Computed values

rhombohedral VIn₃Na₃Cl₈ in R3̄m, No. 166 was studied in r2SCAN+U+rVV10, where its m(V) equals 2.52 μ_B. Ba4Rh in Cmce was studied in r2SCAN+rVV10, where its electronic density of states at the Fermi level N(EF) equals 0.72 per eV per atom. Within r2SCAN+rVV10, monoclinic SnY₄TeSe₂ in P2/m, No. 10 is found to have an E_f of -1.67 eV atom⁻¹. Within r2SCAN+U+rVV10 shifted to the HSE06 gap, monoclinic MoF₅ in C2/m, No. 12 is found to have a refractive index extrapolated to infinite wavelength of 1.71, an optical permittivity ε_opt of 2.91, a RI at 589 nm of 1.74, a birefringence Δn at long wavelengths of 0.096, a Δn(589 nm) of 0.100 and a direct absorption edge (α = 1 μm⁻¹) of 3.87 eV. Within r2SCAN, tetragonal In₄PdNi in I4/mcm, No. 140 is found to have a Pd NQCC (absolute value) of 49.4 MHz, a highest Pd NQR frequency of 14.8 MHz, an EFG tensor eigenvalue Vzz for In of 13.7 ×10²¹ V/m², a ηQ(In) of 0.82, an In NQCC (absolute value) of 255 MHz and a highest In NQR frequency of 40.1 MHz. monoclinic Sr₃Ba₂Ge₄ in P2₁/c, No. 14 was studied in r2SCAN, where its mean Bader basin volume V_Bader of Ba equals 31.9 Å³, its mean Bader basin volume V_Bader of Sr equals 22.2 Å³ and its mean Bader basin volume V_Bader of Ge equals 41.8 Å³. tetragonal Ag₅MgY₂ in I4/mmm, No. 139 was studied in r2SCAN, where its EFG tensor eigenvalue Vzz for Y equals -1.75 ×10²¹ V/m², its ηQ(Y) equals 0.00, its EFG tensor eigenvalue Vzz for Mg equals -0.38 ×10²¹ V/m², its ηQ(Mg) equals 0.00, its Mg NQCC (absolute value) equals 1.83 MHz and its highest Mg NQR frequency equals 0.550 MHz. triclinic C₇H₈CuIN₂O in P1̄, No. 2 was studied in HSE06, where its calculated E_gap equals 2.80 eV. Within r2SCAN, trigonal MoY₂Ba₃O₉ in P3̄m1, No. 164 is found to have an elastic constant C11 of 222 GPa, an elastic constant C12 of 80.6 GPa, an elastic constant C13 of 87.0 GPa, an elastic constant C33 of 217 GPa, an elastic constant C44 of 81.8 GPa and an elastic constant C14 of -22.1 GPa. monoclinic Ta₄CS₅ in C2/m, No. 12 was studied in r2SCAN, where its ρ × λ (worst axis) equals 490 ×10⁻¹⁶ Ω m². triclinic C₁₀H₂₄AlNO in P1̄, No. 2 was studied in r2SCAN+rVV10, where its splitting of the top two valence bands equals 0.11 eV. Within r2SCAN, tetragonal Pt₃ZrLa₂Si₄ in P4̄m2, No. 115 is found to have an avg. Bader charge (La) of 1.59 e, an avg. Bader charge (Zr) of 1.47 e, an avg. Bader charge (Pt) of -1.79 e and an avg. Bader charge (Si) of 0.18 e. orthorhombic CoYGe₂ in Cmcm, No. 63 was studied in r2SCAN, where its distance between the nearest cobalt and germanium atoms equals 2.24 Å and its distance between the nearest yttrium and germanium atoms equals 3.09 Å. TaNi2Pt5 in Pbam was studied in r2SCAN, where its mean Bader basin volume V_Bader of Ta equals 11.5 Å³, its mean Bader basin volume V_Bader of Ni equals 10.5 Å³ and its mean Bader basin volume V_Bader of Pt equals 16.6 Å³. Within r2SCAN, hexagonal InCuCa in P6̄2m, No. 189 is found to have an imaginary part of the dielectric constant due to interband transitions at 0.5 eV of 57, an imaginary part of the dielectric constant due to interband transitions at 0.75 eV of 51, an imaginary part of the dielectric constant due to interband transitions at 1 eV of 29, an imaginary part of the dielectric constant due to interband transitions at 1.25 eV of 19, an imaginary part of the dielectric constant due to interband transitions at 1.5 eV of 17 and an imaginary part of the dielectric constant due to interband transitions at 2 eV of 15. Within r2SCAN+rVV10 shifted to the HSE06 gap, orthorhombic AmBrCl in Pnma, No. 62 is found to have a refractive index extrapolated to infinite wavelength of 2.15, an optical permittivity ε_opt of 4.61, a RI at 589 nm of 2.28, a birefringence Δn at long wavelengths of 0.022, a Δn(589 nm) of 0.037 and a direct absorption edge (α = 1 μm⁻¹) of 2.41 eV. Within r2SCAN+rVV10, GdSbAt6 in C2 is found to have an E_above_hull of 7 meV per atom, a ρ_calc of 7.07 g/cm^3 and a ΔHf (incl. SOC) of -0.651 eV atom⁻¹. Within r2SCAN, tetragonal Sn₆LaCa in P4/mmm, No. 123 is found to have a distance between the nearest calcium and tin atoms of 3.34 Å, a nearest-neighbour Sn–Sn distance of 3.34 Å and a distance between the nearest lanthanum and tin atoms of 3.37 Å. Within HSE06, Pr2O2(CO3) in Cmcm (remark: 4f levels left out) is found to have a calculated E_gap of 5.46 eV. Within r2SCAN+rVV10 shifted to the HSE06 gap, monoclinic PuBr₂Cl₄ in C2/m, No. 12 is found to have a refractive index extrapolated to infinite wavelength of 2.17, an optical permittivity ε_opt of 4.71, a RI at 589 nm of 1.94, a birefringence Δn at long wavelengths of 0.476, a Δn(589 nm) of 0.229 and a direct absorption edge (α = 1 μm⁻¹) of 1.11 eV. Within r2SCAN, orthorhombic FeAs₄ in C222₁, No. 20 is found to have a per-atom electron population of the occupied Fe(3d) states of 7.1, a DOS-weighted average of E − E_VBM over occupied Fe 3d states of -1.37 eV, a per-atom electron population of the occupied As(4s) states of 1.7, a DOS-weighted average of E − E_VBM over occupied As 4s states of -11.17 eV, a per-atom electron population of the occupied As(4p) states of 3.3 and a DOS-weighted average of E − E_VBM over occupied As 4p states of -3.87 eV. Within r2SCAN, monoclinic HgPbCs₂O₄ in C2, No. 5 is found to have a distance between the nearest lead and oxygen atoms of 2.03 Å, a distance between the nearest mercury and oxygen atoms of 2.05 Å and a distance between the nearest cesium and oxygen atoms of 2.99 Å. cubic ZnGd in Pm3̄m, No. 221 was studied in r2SCAN, where its E_f equals -0.35 eV atom⁻¹. Within r2SCAN, MnPtAu6 in C2/m is found to have a mean Bader basin volume V_Bader of Mn of 11.0 Å³, a mean Bader basin volume V_Bader of Pt of 17.5 Å³ and a mean Bader basin volume V_Bader of Au of 17.8 Å³.